* α-cristobalite SiO₂(101) with a single-silanol density of 4.9 nm⁻², band of the torsion of OH bonded to Si (mixed with the Mo-C stretch of C bonded to Mo and O; one mode per cell) at the reacting site after the step Mo(CO)6 → Mo(CO)5* + CO, 1.6 nm² cell: PBEsol (remark: such values missed their lab check in r2SCAN+rVV10; the product may have lower forms; less sure, as it couples to atoms that were held) harmonic wavenumber 504 cm^-1